{"compound": "gas-phase reaction between WOCl4 and N2H4 yielding the addition product W(NH2NH)(OH)Cl4", "method": "ωB97X-D3(BJ)", "Hirshfeld charge at the W center of the product [e]": 0.59}
{"compound": "gas-phase reaction between WOCl4 and HI yielding the addition product W(OH)Cl4I", "method": "ωB97X-D3(BJ)", "Hirshfeld charge at the W center of the product [e]": 0.59}
{"compound": "gas-phase reaction WF6 + cyclo[OSiH2OSiH2OSiH2OSiH2] → W(OSiH2OSiH2OSiH2OSiH2F)F5", "system": "second reactant: a molecular model of a siloxane ring of four Si; surface modeled: silica", "method": "ωB97X-D3(BJ)", "Hirshfeld charge at the W center of the product [e]": 0.97, "q_Hirshfeld(Si) at the reaction site in the product [e]": 0.49}
{"compound": "the gas-phase insertion WCl5 + SiF2 → W(SiClF2)Cl4", "method": "ωB97X-D3(BJ)", "Hirshfeld charge at the W center of the product [e]": 0.37, "Hirshfeld charge at the Si center of the product [e]": 0.39}
{"compound": "formation of W(SiH2F)F5 from WF6 and SiH2 via gas-phase insertion", "method": "ωB97X-D3(BJ)", "Hirshfeld charge at the W center of the product [e]": 0.82, "Hirshfeld charge at the Si center of the product [e]": 0.34}
{"compound": "gas-phase reaction between WOF4 and CH3OH yielding the addition product W(CH3O)(OH)F4", "method": "ωB97X-D3(BJ)", "Hirshfeld charge at the W center of the product [e]": 0.91}
{"compound": "the gas-phase reaction WF6 + cyclo[NHSiH2NHSiH2] → W(NHSiH2NHSiH2F)F5", "system": "second reactant: a molecular model of a silazane ring of two Si; surface modeled: silicon nitride", "method": "ωB97X-D3(BJ)", "Hirshfeld charge at the W center of the product [e]": 0.93, "q_Hirshfeld(Si) at the reaction site in the product [e]": 0.45}
{"compound": "formation of W(SiH2Br)Br4 from WBr5 and SiH2 via gas-phase insertion", "method": "ωB97X-D3(BJ)", "remark": "the bond is only partly broken in the product", "Hirshfeld charge at the W center of the product [e]": 0.26, "Hirshfeld charge at the Si center of the product [e]": 0.21}
{"compound": "gas-phase oxidative addition WCp2 + Si2H6 → W(SiH3)2Cp2", "method": "ωB97X-D3(BJ)", "Hirshfeld charge at the W center of the product [e]": 0.12}
{"compound": "the gas-phase insertion WO2Cl2 + SiF2 → WO2(SiClF2)Cl", "method": "ωB97X-D3(BJ)", "remark": "a species has a lower, rearranged form", "Hirshfeld charge at the W center of the product [e]": 0.69, "Hirshfeld charge at the Si center of the product [e]": 0.40}